First-principles data

With r²SCAN+rVV10, we obtain for a free-standing HfO2 slab (parent phase: cubic Fm-3m, orientation: (111), cation layers: 5) (at +3% biaxial strain, bare, held to its symmetry) (remark: not checked against measurements; keeps its phase only while its symmetry is held; the k-mesh can miss a band edge) an ionisation energy (mean of both faces) of 6.92 eV, an electron affinity (mean of both faces) of 2.51 eV and a theoretical band gap (counting any surface states) of 4.41 eV.
Calculations on a substrate-free Hf0.5Zr0.5O2 film 6 cation layers thick, cut parallel to the (110) plane of the tetragonal P42/nmc crystal (indexed on a 3.6 × 3.6 × 5.2 Å cell, Hf and Zr in alternate planes, in-plane lattice relaxed, with areas as cut, bare) with r²SCAN+rVV10 (remark: the same calculation in HSE06 missed its lab check; the k-mesh can miss a band edge) yield an ionisation energy (from the bulk band edge, mean of both faces) of 8.27 eV.
Calculations on a substrate-free ZrO2 film 2 cation layers thick, cut parallel to the (110) plane of the tetragonal P42/nmc crystal (indexed in a 3.6 × 3.6 × 5.2 Å basis, double-sided H2O adsorption, 2 per side per 26 Å² cell) with r²SCAN+rVV10 (remark: not checked against measurements; sensitive to the arrangement of H; the k-mesh can miss a band edge) yield an ionisation energy (mean of both faces) of 5.79 eV, an electron affinity (mean of both faces) of 0.96 eV and a theoretical band gap (counting any surface states) of 4.82 eV.